Crystal & Space group & System & Theory & Surface formation energy [J/m²] \\
\hline
Pd4Au3Bi(116) surface & I4/mmm & - & r²SCAN+rVV10 & 1.37 \\
Pt2Cu(310) surface & C2/m & - & r²SCAN+rVV10 & 2.08 \\
CaY2O4 & Pnma & (102) surface & r²SCAN & 1.24 \\
ZrZnPb(21-30) surface & P63/mmc & - & r²SCAN & 0.56 \\
RhSiAsP(101) surface & P21 & - & r²SCAN & 1.41 \\
Sc2CuAu(111) surface & Fm-3m & - & r²SCAN & 1.39 \\
SrSn3O4 & P-62c & (21-30) surface & r²SCAN & 0.46 \\
LiAlC(0001) surface & R-3m & - & r²SCAN+rVV10 & 0.63 \\